Simulation summary

r2SCAN run on 4H-CSi, rhodium at an interstitial site, 4H polytype, charge -1, atom: C with 4 Si at 1.75 to 2.03 Å and 1 Rh at 2.07 Å, 2.1 Å from the defect finished: ground-state partial charge on carbon from Bader analysis = -2.49 e, Bader charge difference Δq of C (defective minus pristine crystal) = 0.24 e
PBEsol run on Ir(111) (clean), band of the C-H stretch of CH bonded to two C and Co (5 modes per cell) at the reacting site after the step CoCp(CO)2 → Co(C5H5)(CO)* + CO*, cell area 1.0 nm² (remark: the product may have lower forms) finished: mean bond length ⟨r⟩ of the stretching bonds = 1.091 angstrom
r2SCAN run on Si (Fd-3m), ordered alloy with Te on 1 of 16 Si sites, neutral Si15Te cell of symmetry R3m, in shear on (111) along [11-2], other stresses relaxed (remark: the structure may change to another form before the highest stress; the cell distorts with no load, and only one orientation of that was followed; a metastable form, as the cell has a lower one with no load) finished: separation of the neighboring silicon atoms pulled apart most when sheared to 10.5% strain = 2.395 angstrom, separation of the neighboring silicon atoms pulled apart most when sheared to 14% strain = 2.405 angstrom, separation of the neighboring silicon atoms pulled apart most when sheared to 17.5% strain = 2.415 angstrom, separation of the neighboring silicon atoms pulled apart most when sheared to 21% strain = 2.425 angstrom, separation of the neighboring silicon atoms pulled apart most when sheared to 24.5% strain = 2.434 angstrom, separation of the neighboring silicon atoms pulled apart most when sheared to 28% strain = 2.440 angstrom
LDA run on TiO₂ in the rutile structure with Ti partially replaced by Y and Mo (2 and 1, respectively, in 16 formula units), lowest-energy arrangement identified, zero stress, space group P1, ideal rutile cell setting with a ≤ b (remark: the same calculation in r2SCAN+rVV10 missed its lab check; the rutile cell is partly reconstructed; the rutile cell can't hold a distortion that may lower it; the cell is polar, so this may be a frozen ferroelectric's response; undoped rutile TiO2 comes out much too soft) finished: soft-mode frequency ω_s in the a direction = 82 1/cm, ω_soft (E ∥ b) = 82 1/cm, ω_soft (E ∥ c) = 57 1/cm, soft-mode fraction of the ionic dielectric constant along a = 0.14, fractional soft-mode contribution to ε_ion along b = 0.10, soft-mode fraction of the ionic dielectric tensor component ε_ion,cc = 0.14
BEEF-vdW on rev-vdW-DF2 geometries run on bare Pd(111), ordered monolayer of the carboxylic acid C7H6O2 (R-COOH → RCOO* + ½ H2, R = phenyl), 5.09 molecules per nm², 2 per cell (remark: not checked against measurements; r2SCAN+rVV10's magnetism here may be an artefact; without spin, though the layer may be magnetic) finished: per-molecule reaction energy ΔE_r (from the uncoated surface and gaseous reactant, ΔE_r < 0 favorable) = -0.15 eV
r2SCAN+rVV10 run on freestanding (101̄0)-oriented film of wurtzite GaN (P63mc, 6 cation layers thick), 2×1 cell, bare, 1 Al_Ga per 33 Å² cell, dopants in the middle layers (remark: not checked against measurements) finished: avg. effective CN of Al = 4.0, avg. bond length (Al) = 1.892 angstrom, average atoms-in-molecules (AIM) charge on aluminum = 2.41 e, mean bond-vector change far from the dopant atoms = 0.00 angstrom
rev-vdW-DF2 on r2SCAN+rVV10 geometries run on C₉₆H₅₄ model of a-C:H at 36 at% H, reaction C=C + HBr → C(Br)-CH of one molecule with one C=C bond, at one 1.34 Å bond picked as typical, with the attacked C bonded to 1 H and 2 C, and the double bond's other C to 3 C at angles of 113° and 127° to the bond (remark: the same calculation in r2SCAN+rVV10 missed its lab check on reaction energies; the glass is a bond-switching model) finished: energy of the product minus that of the free molecule plus the empty glass = 0.56 eV
LAK on r2SCAN geometries run on a-InGaO (In:Ga = 1:2), O atom (bonded to 3 Ga; 3.49 Å from the defect) at interstitial H (charge -1; as a hydroxyl; nearest metals Ga at 2.4 Å, In at 2.8 Å, Ga at 2.9 Å, Ga at 3.1 Å and Ga at 3.4 Å) (remark: such values missed their lab check; a learned potential made the glass; metals trap two of the electrons, and in HSE06 such forms are almost never as stable as charge +1) finished: C_Q(¹⁷O) = 5.79 MHz